r2SCAN+rVV10 gives iPrNH2 adsorbed on α-cristobalite SiO2(101) with 4.9 single silanols per nm² (0.61 intact molecules per nm²) a closest H···N hydrogen-bonding contact, surface O-H as donor of 1.54 Å and a largest change in carbon-nitrogen bond length on adsorption of 0.018 Å.

r2SCAN+rVV10 gives SiH3(NiPr2) adsorbed on hydroxylated wurtzite ZnO(10-10), with 3.0 terminal OH, 3.0 bridging OH and 3.0 H2O per nm² (coverage 0.75 per nm², intact) (remark: at best metastable, as a reacted form is lower in r2SCAN+rVV10) a closest H···N hydrogen-bonding contact, surface O-H as donor of 2.04 Å, a largest change in silicon-nitrogen bond length on adsorption of 0.020 Å and a largest change in carbon-nitrogen bond length on adsorption of 0.014 Å.

r2SCAN+rVV10 predicts that SF$_4$ adsorbed on TiN(111) terminated by a NH monolayer that continues the N sublattice (1.08 intact molecules per nm²) (remark: an idealized termination) has a closest H···F hydrogen-bonding contact, surface N-H as donor of 2.17 Å and a largest change in sulfur-fluorine bond length on adsorption of 0.033 Å.

r2SCAN+rVV10 gives BuOH adsorbed on hydroxylated α-Al2O3(0001), with 15.3 bridging OH per nm² (0.73 intact molecules per nm²) a d$_{min}$(H···O) of O-H···O hydrogen bonds, adsorbate H to acceptor of 1.65 Å and a largest change in oxygen-hydrogen bond length on adsorption of 0.036 Å.

r2SCAN+rVV10 predicts that Mo(CO)₆ on amorphous Si₃N₄ (4.3 NH₂ and 4.3 NH per nm²) (molecular adsorbate, areal density 0.86 nm⁻²) (remark: one small patch, and a learned potential made the glass; the surface is metastable, as it has a lower form; at best metastable, as a reacted form is lower in r2SCAN+rVV10) has a closest H···O hydrogen-bonding contact, surface N-H as donor of 2.26 Å and a largest change in molybdenum-carbon bond length on adsorption of 0.011 Å.

r2SCAN+rVV10 gives MeSO3H adsorbed on Si(100)-(2×1), with one OH and one H on each dimer, and every OH on the same side of the row (0.85 intact molecules per nm²) (remark: at best metastable, as a reacted form is lower in r2SCAN+rVV10) a d$_{min}$(H···O) of O-H···O hydrogen bonds, adsorbate H to acceptor of 1.45 Å, a largest change in oxygen-hydrogen bond length on adsorption of 0.078 Å and a largest change in sulfur-oxygen bond length on adsorption of -0.063 Å.